{"compound": "W (110), bare", "system": "tetrakis(dimethylamido)hafnium adsorbed on a full inhibitor layer of chlorotrimethylsilane (bound by SiMe3Cl → SiC3H9* + Cl*; 2.0 per nm²), cell footprint 1.48 nm², gas pressure set to 10 Pa", "method": "transition-state theory on optB88-vdW//r2SCAN+rVV10", "remark": "not checked against measurements; the inhibitors move aside, over an unknown barrier; with estimated vibrations", "log10 of the equilibrium site occupancy (fraction of sites) by the intact molecule at 250 °C, neglecting reactions": -5.2}
{"compound": "amorphous SiO2 film surface with an areal OH density of 4.1/nm²", "system": "tetraisopropoxohafnium adsorbed on a full inhibitor layer of (dimethylamino)trimethylsilane (bound by SiMe3(NMe2) + H* → SiC3H9* + C2H7N; 2.8 per nm²), cell footprint 1.45 nm², gas pressure set to 10 Pa", "method": "transition-state theory on optB88-vdW//r2SCAN+rVV10", "remark": "not checked against measurements; one patch of a glass that a learned potential made; the slab has a lower form; with estimated vibrations", "log10 of the equilibrium site occupancy (fraction of sites) by the intact molecule at 250 °C, neglecting reactions": -5.5}
{"compound": "amorphous Si3N4 with 4.3 NH2 and 4.3 NH per nm²", "system": "HfCl4 adsorbed on a full inhibitor layer of benzoic acid (bound by PhCOOH + NH2* → C7H5O2* + NH3; 4.3 per nm²), less one molecule per cell,, 1.16 nm² cell, gas at 10 Pa", "method": "transition-state theory on r2SCAN+rVV10", "remark": "not checked against measurements; one patch of a glass that a learned potential made; the slab has a lower form; with estimated vibrations", "log10 of the equilibrium site occupancy (fraction of sites) by the intact molecule at 250 °C, neglecting reactions": -7.6}
{"compound": "Cu (111), bare", "system": "tetrakis(tert-butoxo)hafnium adsorbed on a full inhibitor layer of aniline (bound by aniline → C6H6N* + ½ H2; 5.4 per nm²), cell footprint 1.48 nm², gas pressure set to 10 Pa", "method": "transition-state theory on optB88-vdW//r2SCAN+rVV10", "remark": "not checked against measurements; with estimated vibrations", "log10 of the equilibrium site occupancy (fraction of sites) by the intact molecule at 250 °C, neglecting reactions": -8.1}
{"compound": "Ru(0001)-(2×2)-O (0.25 ML, hcp sites)", "system": "MoOCl4 adsorbed, cell footprint 1.01 nm², gas pressure set to 10 Pa", "method": "transition-state theory on optB88-vdW//r2SCAN+rVV10", "remark": "not checked against measurements", "log10 of the equilibrium site occupancy (fraction of sites) by the intact molecule at 250 °C, neglecting reactions": 0.0}
{"compound": "bare TiN(100)", "system": "bis(ethylcyclopentadienyl)ruthenium adsorbed on a full inhibitor layer of hexafluoroacetylacetone (enol) (bound by Hhfac → C5HO2F6* + ½ H2; 2.8 per nm²), 1.78 nm² cell, gas at 10 Pa", "method": "transition-state theory on r2SCAN+rVV10", "remark": "not checked against measurements; its electronic state is in doubt; with estimated vibrations", "log10 of the equilibrium site occupancy (fraction of sites) by the intact molecule at 250 °C, neglecting reactions": -9.0}
{"compound": "amorphous Al2O3 film surface with an areal OH density of 7.2/nm²", "system": "isopropoxodimethylaluminium adsorbed on a full inhibitor layer of bis(dimethylamino)dimethylsilane (bound by SiMe2(NMe2)2 + H* → SiC4H12N* + C2H7N; 1.8 per nm²), less one molecule per cell,, cell footprint 1.11 nm², gas pressure set to 10 Pa", "method": "transition-state theory on optB88-vdW//r2SCAN+rVV10", "remark": "not checked against measurements; one patch of a glass that a learned potential made; the slab has a lower form; with estimated vibrations", "log10 of the equilibrium site occupancy (fraction of sites) by the intact molecule at 250 °C, neglecting reactions": 0.0}
{"compound": "Mo (110), bare", "system": "MoCl5 adsorbed on a full inhibitor layer of tris(dimethylamino)(methyl)silane (bound by SiMe(NMe2)3 → SiC5H15N2* + C2H6N*; 1.3 per nm²), less one molecule per cell,, cell footprint 1.54 nm², gas pressure set to 10 Pa", "method": "transition-state theory on r2SCAN+rVV10", "remark": "not checked against measurements; with estimated vibrations", "log10 of the equilibrium site occupancy (fraction of sites) by the intact molecule at 400 °C, neglecting reactions": 0.0}